Within DFT (r2SCAN), CaZn$_2$Cu$_3$ (space group Cmmm, No. 65) (+3% uniaxial strain along [100]) (remark: doubtful: the k-mesh, or the interpolation on it, may be too coarse) is found to have a density of states within about 0.2 eV of the Fermi energy of 0.419 states/eV per atom.

ordered Ge$_{0.5}$Si$_{0.5}$S$_2$ (space group P$\bar{4}$m2, No. 115) was studied in r2SCAN+rVV10, where its m$_e$* equals 0.43 m_e.

Within DFT (PBE), Sc3AlN4 (space group Cmmm) is found to have a volume of 10.8 Å³ per atom.

Within DFT (PBEsol), AgZn (space group P4/mmm) (+4.5% shear strain between [110] and [001]) is found to have a density of states within about 0.2 eV of the Fermi energy of 0.241 states/eV per atom, a ⟨v$_F$⟩ of 14.31 10⁵ m/s, an energy difference ΔE with respect to the unstrained lattice of 5.708 meV/atom and a shear stress τ of 2.948 GPa.

Experimentally, unstrained SnO2 (rutile, P42/mnm) has a highest zone-centre phonon of 776 cm⁻¹ (B2g Raman). Within DFT (PBEsol), rutile stannic oxide (space group P4$_2$/mnm, No. 136) (+2.4% shear strain between [001] and [100]) (remark: without LO-TO splitting) is found to have a maximum zone-center phonon frequency (no LO-TO splitting) of 733 cm^-1.

Within DFT (PBE), InVTe$_4$ (space group P2$_1$/m, No. 11) (no spin) is found to have a density of states within about 0.4 eV of the Fermi energy of 0.753 states/eV per atom.

Al2InGaO6 (space group R3) was studied in HSE06@PBE, where its calculated lowest direct band-gap energy E$_{dir}$ equals 4.507 eV.

Sr$_3$Cd (space group Fm$\bar{3}$m, No. 225) was studied in LDA+SOC, where its density of states within about 0.2 eV of the Fermi energy equals 1.016 states/eV per atom and its ⟨v$_F$⟩ equals 2.675 10⁵ m/s.